DFT results

DFT (PBEsol) run on tetragonal Sn2Ag2K (I4/mmm, #139), wavelength: 633, thickness: 10 finished: ΔR between polarizations at 633 nm = 16 points, a* − b* = 14